Simulation summary

CuHg$_2$BSe$_2$S$_2$ [C2, #5], periodic 1/1 multilayer | mBEEF | heat of formation -0.20 eV atom⁻¹